First-principles data

When the reaction Sc (adatom) + Ga (top layer) → Sc (top layer) + Ga (adatom) (an adatom's exchange into the top layer) on GaN(11-20) surface without adsorbates (in-plane supercell area 1.14 nm²) is calculated with rev-vdW-DF2//r2SCAN+rVV10 (remark: not checked against measurements), the reaction energy, E(products) − E(reactants) is -1.80 eV and the reaction energy for forming the product at the most favourable site found is -2.00 eV.

We ran HSE06 on r2SCAN geometries on an O atom (bonded to 1 In, 1 Ga and 1 Zn; 2.49 Å from the defect) at an O vacancy holding one H (charge -1; as H on metal; the missing O was bonded to 2 In and 1 Ga; nearest metals Ga at 1.5 Å, In at 1.7 Å, In at 2.3 Å, Ga at 3.8 Å and In at 3.9 Å) in amorphous In-Ga-Zn oxide (In:Ga:Zn = 2:1:1) (remark: such values missed their lab check; a learned potential made the glass; metals trap two of the electrons, and in HSE06 such forms are almost never as stable as charge +1) and found that its ¹⁷O quadrupole coupling constant (C_Q) is 6.13 MHz.

We ran LAK on r2SCAN geometries on an O atom (bonded to 1 Ga and 2 Zn; 2.90 Å from the defect) at an O vacancy holding one H (charge -1; as H on metal; the missing O was bonded to 2 In and 2 Zn; nearest metals Zn at 1.6 Å, In at 1.9 Å, Zn at 2.3 Å, In at 2.8 Å and Zn at 3.5 Å) in amorphous In-Ga-Zn oxide (In:Ga:Zn = 1:1:2) (remark: such values missed their lab check; a learned potential made the glass; metals trap two of the electrons, and in HSE06 such forms are almost never as stable as charge +1) and found that its ¹⁷O quadrupole coupling constant (C_Q) is 4.14 MHz.

We ran PBEsol + non-self-consistent spin-orbit coupling on rescaled r2SCAN geometries on a freestanding 0.62-nm-diameter nanowire oriented along the [100] direction of tetragonal TaAs (space group I4₁md, tetragonal) (6 atoms per unit cell, composition Ta₃As₃) and found that its g(E_F), electronic density of states per atom at the Fermi level is 0.758 states/(eV atom).

When tetragonal (P42/nmc) HfO2 with Ce on 6.25% of the cation sites (clamped to the polar phase's (111) plane at 0% biaxial strain, in its own lowest orientation, one quasi-random Hf30Ce2O64 cell) is calculated with r2SCAN+rVV10 (remark: not checked against measurements), the mean high-frequency relative permittivity is 4.91.

When a surface Ni atom (bonded to 6 Al and 4 Ni, and to C of the adsorbate; level with the adsorbate-free surface's top heavy atom) beside intact adsorbed CO on pristine NiAl (110) facet (coverage 1.08 × 10¹⁴ cm⁻²) is calculated with PBEsol ΔSCF on r2SCAN+rVV10 geometries (remark: its lab check passed, but had no case like this), the Ni 2p3/2 XPS peak position on a Fermi-referenced binding-energy scale calibrated with one measured line is 853.64 eV and the Ni 2p3/2 binding energy shift relative to the substrate peak is 0.77 eV.

We ran PBEsol on r2SCAN geometries on an added Al atom in a-Si₄O₅N₂ (for q = 0, averaged over cells with only the lowest-energy site of each counted) (remark: not checked against measurements; a learned potential made the glass; charge or spin leaves the guest in some cells) and found that its solution energy relative to bulk Al is 0.44 eV and its solution energy (atomic Al reference) is -3.37 eV.

When one Ne atom in vitreous TiO₂ (passing through a ring of 7 Ti and 7 O at one periodic cell's bottleneck, centred 1.62 Å from the nearest atom of the undisturbed structure, closest contact 2.18 Å between Ne of the gas and O of the glass) is calculated with rev-vdW-DF2 on r2SCAN+rVV10 geometries (remark: not checked against measurements; a learned potential made the glass; bonds of the glass change; the barrier is only a lower bound for its path), the gas permeation barrier, taken as the maximum insertion energy along the easiest path through the glass with respect to the free gas is 2.10 eV and the energy barrier for diffusion along the easiest path through the glass (highest point minus lowest-energy site) is 1.75 eV.

When the transition state of the gas-phase reaction Hf(CH3)2Cp2 + SiH(OSiH3)3 → HfH(CH3)2Cp + Si(OSiH3)3(cyclo[CHCHCHCHCH]) (singlet path; second reactant: a molecular model of a hydride; surface modeled: silica) is calculated with ωB97X-D3(BJ) (remark: another of the model's groups binds in the highest saddle, which may lie too low), the magnitude of the imaginary vibrational frequency is 107 cm-1, the length of the extra hafnium-oxygen bond connecting the two reaction partners is 2.40 angstrom, the Mayer bond order for the additional inter-reactant Hf-O bond is 0.20, the length of the extra hafnium-silicon bond connecting the two reaction partners is 3.05 angstrom, the Mayer bond order for the additional inter-reactant Hf-Si bond is 0.20 and the length of the extra carbon-silicon bond connecting the two reaction partners is 2.65 angstrom.

We ran detailed balance with unit sticking on rev-vdW-DF2 on SiClF₃ surface species on an WSi₂(112) slab (tetragonal, Si-terminated) (remark: this method missed its lab check on binding energies) and found that its log10 k_des(200 °C) in s⁻¹ is 13.3, its log10 k_des(300 °C) in s⁻¹ is 13.6 and its log10 k_des(400 °C) in s⁻¹ is 13.8.

We ran hybrid DFT (HSE06) on interstitial H in amorphous InGaZnO4 (mean over 8 sites with 2 In around the site) (remark: a learned potential made the glass; not checked against measurements; in r2SCAN it would probably ionise first at some sites) and found that its smallest activation energy for an elementary H jump between metal cations, charge state -1 is 0.82 eV.

When As_Hf in monoclinic HfO₂ (charge +1, atom: O with 3 Hf at 2.04 to 2.09 Å, 2.9 Å from the defect) is calculated with HSE06 ΔSCF on r2SCAN geometries (remark: such values missed their lab check), the O 1s BE shift referenced to the same crystallographic site in the pristine host is -0.58 eV and the ΔE_B(O 1s) relative to the perfect-crystal O site average is -0.32 eV.